Pd6SnTe2 (space group Cm), Ti_{Sn}, substituted fraction x = 1/4 by GGA-PBEsol -> average DOS within approximately ±0.4 eV of the Fermi level 0.453 states/eV per atom